* ZrNbTe4 in C2/m, sheet, 1 layer: HSEsol work function Φ 4.77 eV
* V2Al3 in P4132, (001) surface, 8.3 Å film: HSE06 hybrid DFT theoretical E<sub>g</sub> 0.00 eV
* W<sub>2</sub>B (tungsten hemiboride) in I4/mcm, no. 140, Ga at the W position, 1 in 16: OFR2 (remark: doubtful: it includes the strain energy of another functional's geometry) ΔE<sub>sub</sub> 1.34 eV
* InTeI in C2/m, no. 12: HSE06+D3(BJ) theoretical largest energy gap near the Fermi level 1.854 eV, theoretical energy gap between occupied and unoccupied states 1.854 eV